[PBEsol, harmonic] AcAu₂Si₂ (I4/mmm), element: Au: DFT-PBEsol per-axis ⟨u²⟩^(1/2) of Au at T = 298 K = 0.091 Å
[PBEsol, harmonic] SrAu₂Si₂ (I4/mmm), element: Au: DFT-PBEsol per-axis ⟨u²⟩^(1/2) of Au at T = 298 K = 0.104 Å